DFT results

* C at the Σ3 (112)[1-10] symmetric tilt grain boundary in bcc Mo, one solute atom per 0.73 nm²: r2SCAN (remark: not checked against measurements) free-surface segregation energy from an interstitial site in bulk Mo (negative if bound) (solute at its most stable site on either fracture surface) -1.59 eV